Computed values

| crystal | space group | case | method | lowest optical phonon frequency at Γ (imaginary shown as negative) [cm-1] |
|---|---|---|---|---|
| MnGa | P2$_1$3, No. 198 | at 15 GPa | GGA-PBEsol | 103.5 |